According to TASK, the (001) surface of CsI2Br [Pnma] (9.7 Å film) has a theoretical E_gap of 2.60 eV.
At the DFT (r2SCAN) level, the (11-20) surface of Y2SnN [P63/mmc] (8.7 Å film) shows a density of states within about 0.2 eV of the Fermi energy of 0.556 states/eV per atom.
According to PET-OMat-S (machine-learned potential), a neutral Ga-site vacancy (site 3 of 3) in rhombohedral In2Ga3P3As2 [R3m] (40-atom cell, μi = μi(pure element)) has an energy of formation of 3.74 eV.
According to hybrid DFT (HSE06), Hg substituting for Zn in CdZnSi2As4 [I-4] (1 in 8) has a theoretical widest DOS gap near the Fermi level EF of 1.597 eV and a theoretical energy separation between the highest filled and lowest empty states of 1.597 eV.
At the hybrid DFT (HSE06) level, cubic AgAuPdSn(110) surface [F-43m] (t_film = 18.4 Å) (remark: doubtful: it includes the strain energy of another functional's geometry) shows a surface energy γ of 0.74 J/m2.
At the hybrid DFT (HSE06) level, Cr substituting for Sn in L12 Ni3Sn [Pm-3m] (1 in 8) (remark: doubtful: the cells may be in different spin or electronic states, so their differences needn't come from the stated change) shows a density of states within about 0.4 eV of the Fermi energy of 0.332 states/eV per atom, a spin polarisation in the vicinity of the Fermi level of 10.20 % and a total spin magnetic moment of the cell of 10.97 Bohr magnetons.
According to PET-OMat-S (machine-learned potential), Pd substituting for Zr in Zr3O [P6322] (1 in 18) has a ΔE_sub of 0.45 eV.
According to DFT (r2SCAN), rhombohedral Hf3Zr3TiN8 [R-3m] has a cell length a of 6.339 angstrom and a c-axis lattice parameter of 15.62 angstrom.
At the hybrid DFT (HSE06) level, hexagonal ScZrPd4Ga2 [P-6m2] shows a density of states within about 0.4 eV of the Fermi energy of 0.471 states/eV per atom.
According to DFT-PBEsol, Rb incorporated on the Cs sublattice in elpasolite Cs2NaCeCl6 (1/8 substitution) has a total spin magnetic moment of the cell of 4 Bohr magnetons and a maximum local spin moment of 0.967 Bohr magnetons.
According to PBEsol+SOC, monoclinic Mg5CuO6 [C2/m] has a maximum local spin moment of 0.586 Bohr magnetons and a maximum magnitude of the site-projected orbital moment of 0.039 Bohr magnetons.
At the B1WC level, rhombohedral GaAlAsSb [R3m] shows a theoretical widest DOS gap near the Fermi level EF of 0.546 eV and a theoretical energy separation between the highest filled and lowest empty states of 0.546 eV.
At the DFT-PBEsol level, neutral interstitial B in tetragonal Mn2Fe2Co [I4/mmm] (25-atom cell, μi = μi(pure element)) (remark: doubtful: the cells may be in different spin or electronic states, so their differences needn't come from the stated change) shows an energy of formation of 0.90 eV.
At the DFT (r2SCAN) level, In incorporated on the Mg sublattice in monoclinic MgGa2Se2Te2 [C2] (1/5 substitution) (remark: doubtful) shows a ΔE_sub of 2.14 eV.
According to EV93, monoclinic Cu4HfZrTe6 [Cm] has a theoretical E_gap of 0.00 eV.
At the hybrid DFT (HSE06) level, tetragonal HfZrCN(100) surface [I-4m2] (t_film = 4.6 Å) (remark: doubtful) shows a density of states within about 0.2 eV of the Fermi energy of 0.270 states/eV per atom.
According to DFT (r2SCAN), a neutral Se interstitial in Pt5SSe9 [P3m1] (45-atom cell) (remark: doubtful) has a density of states within about 0.4 eV of the Fermi energy of 0.204 states/eV per atom.
According to DFT (r2SCAN), rhombohedral LiLa2TaO6(11-20) surface [R-3] (t_film = 8.5 Å) (remark: doubtful: the cells may differ in a second way, such as a distortion that only some of them made, so their differences needn't come from the stated change) has an ionisation energy of 6.46 eV.
At the DFT (r2SCAN) level, trigonal Hf3ZrBi2P2(11-20) surface [P3m1] (t_film = 5.7 Å) shows a density of states within about 0.2 eV of the Fermi energy of 0.202 states/eV per atom.
According to DFT-PBEsol, Si incorporated on the As sublattice in tetragonal La2Pd2PAsO2 [P4mm] (1/4 substitution) has a ΔE_sub of -0.02 eV.
At the MS0 level, monoclinic Zr2Ti2N3(001) surface [C2/m] (t_film = 15.3 Å) (remark: doubtful: it includes the strain energy of another functional's geometry) shows a surface energy γ of 2.05 J/m2.
At the DFT (r2SCAN) level, the (100) surface of Sr2Pd2Al [Fdd2] (5.1 Å film) shows an electron work function of 2.78 eV.
According to HSEsol, monoclinic Sc6SnSe5 [C2/m] has a density of states within about 0.4 eV of the Fermi energy of 0.442 states/eV per atom.
According to DFT-PBEsol, Co incorporated on the Fe sublattice in tetragonal MnFe2ZnN [P4/mmm] (1/12 substitution) has a ΔE_sub of 0.02 eV.